r2SCAN predicts that alpha-lithium aluminum hexahydride has a H<sub>2</sub> release energy of 0.39 eV per molecule and a first-step weight loss due to H<sub>2</sub> release of 5.62 %.